Calculated properties

formula, symmetry, theory, remark, energy given off on taking up H2 [eV per molecule]
Zr2Ir, I4/mcm, r²SCAN, the crystal is unstable, 1.91
intermetallic Ti3MoRh, I4mm, r²SCAN, the crystal is unstable, 1.94
scandium nickel silicide (Sc6Ni2Si), Immm, r²SCAN, the crystal is unstable, 3.29